First-principles data

| crystal | space group | system | functional | remark | result |
|---|---|---|---|---|---|
| HfZrN2 | P-1 | P substituting for N (next to 4 Hf and 2 Zr), 1 in 16 | PBE | doubtful | substitution energy 2.91 eV |
| orthorhombic BaPbZr₂O₆ | Amm2, no. 38 | - | PBEsol | - | lattice constant a 8.317 Å; unit cell dimension b 5.881 Å; unit cell dimension c 5.952 Å |
| monoclinic Mo₆C₅(1 1 0) surface | C2/m, no. 12 | 4.4 Å film | LDA | doubtful: it includes the strain energy of another functional's geometry | surface formation energy 2.80 J/m^2 |
| trigonal ScGaAlN₃ | P3m1, no. 156 | neutral Ga-on-Sc antisite (Ga_Sc), 24-atom cell, from the pure elements | PBE | - | defect formation energy 3.67 eV |